Computed values

r2SCAN+rVV10 gives the 16-formula-unit anatase TiO$_{2}$ cell containing 1 La_Ti and 1 Cl_O (lowest-energy configuration found, zero stress, space group P1) (remark: not checked against measurements) an O weight at the valence band maximum (VBM) of 0.94, a Ti weight at the valence band maximum (VBM) of 0.05 and a CBM Ti fraction of 0.96.
r2SCAN+rVV10 predicts that defective BaZrO$_{3}$ in the perovskite structure with 1 O vacancy and 2 Zr-site Sc per 8 f.u. (minimum-energy configuration among those examined, no residual stress, sp. gr. P4/mmm) (remark: not checked against measurements; its symmetry isn't settled) has an O weight at the valence band maximum (VBM) of 0.99, a CBM Sc fraction of 0.42, a CBM O fraction of 0.32 and a CBM Ba fraction of 0.23.
r2SCAN+rVV10 gives perovskite BaZrO$_{3}$ with 1 In substituting for Zr and 1 H interstitial per 8 formula units (Pm-symmetry configuration, lowest in energy of those found, stress σ = 0) (remark: not checked against measurements) an O weight at the valence band maximum (VBM) of 0.88, an In weight at the valence band maximum (VBM) of 0.09, a CBM Zr fraction of 0.90 and a CBM Ba fraction of 0.06.
r2SCAN+rVV10 gives the 8-formula-unit BaTiO$_{3}$ perovskite supercell with 1 Na substituted for Ba and 1 F for O (lowest-energy configuration found, zero stress, space group P1) (remark: not checked against measurements; functionals give different space groups) an O weight at the valence band maximum (VBM) of 0.99, a CBM Ti fraction of 0.93 and a CBM O fraction of 0.06.
r2SCAN+rVV10 predicts that a (001) superlattice of perovskite BaTiO3 and BaSnO3 (2 and 2 cation planes in turn, stress-free, space group Amm2) (remark: not checked against measurements) has an O weight at the valence band maximum (VBM) of 0.99, a CBM Sn fraction of 0.46, a CBM O fraction of 0.30 and a CBM Ti fraction of 0.24.